crystal & symmetry & system & functional & remark & electron affinity [eV] \\
\hline
indium gallium phosphide (InGa2P3) & C2/m & (100) surface plane, 17.9 Å film & r²SCAN & - & 4.04 \\
cubic BaF2(110) surface & - & 4.3 Å film & r2SCAN+rVV10 & - & 0.59 \\
rubidium sodium oxide (RbNaO) & P4/nmm & (100) surface plane, 8.1 Å film & WC & - & 1.24 \\
ordered Cd0.5Zn0.5O(010) surface & Pna2_1 & 13.7 Å film & HLE16 & - & 4.89 \\
platinum tin selenide (PtSnSe) & - & (100) slab, about 9 Å thick, with Si for the outermost Sn & GGA-PBEsol & - & 4.70 \\
indium nickel oxide (InNiO3) & R3c & (11-20) surface plane, 5.2 Å film & HISS & - & 5.91 \\
rubidium calcium antimonide (RbCaSb) & - & (100) slab, about 11 Å thick & vdW-DF3-opt2 & - & 2.61 \\
Cs2AgAuCl2Br4(100) surface & I4/mmm & 15.1 Å film & GGA-PBEsol & - & 5.16 \\
ordered Ba0.8Ca0.2F2(101) surface & I4/m & 10.2 Å film & r²SCAN & - & 0.85 \\
AgCrO3F & C2/m & 2D form, 2 layers & SCAN+rVV10 & - & 5.96 \\
La2Ni2AsP(11-20) surface & P-6m2 & 6.1 Å film & r²SCAN & - & 3.13 \\
rubidium lithium aluminum hydride (Rb2LiAlH6) & Fm-3m & (110) surface plane, 11.3 Å film & GGA-PBEsol & - & 2.19 \\
SnInSbTe4 & R3m & 2D form, 1 layer & HSEsol & doubtful & 4.91 \\
In2Ga3N3As2(010) surface & Cm & 5.4 Å film & r²SCAN & - & 4.35 \\
KNaCdSnS4(100) surface & I-4 & 13.9 Å film & r²SCAN & - & 3.93 \\
AuAlS2 & P42/m & (101) surface, 16.7 Å film & mTASK & - & 2.70 \\